Simulation summary

1. aluminium arsenide, beryllium on the aluminum site (BeAl), charge -1, Td symmetry: HSE06 at r2SCAN's lattice mean distance from Be to 4 As neighbours (for the defect's Be, 64-site cell, one k-point) 2.306 Å